Computed values

hcp-Ru(11-20) slab with one Si atom adsorbed per supercell, lateral cell area of 80 Å²
functional: r²SCAN
mean Ru-Si bond length between added atoms and the substrate: 2.48 Å